Simulation summary

Ag2As2S3TeSe2 [No. 8] by GGA-PBE (remark: doubtful: the cell and its end members may not have kept one structure) -> energy of mixing ΔE_mix (reference states: Ag2As2S3Te3 and Ag2As2S3Se3, both in space group Cm) -5.476 meV/atom